Calculated properties

antiperovskite Y3AlC was studied in r²SCAN+rVV10, where its net magnetization equals 0.00 μB/atom.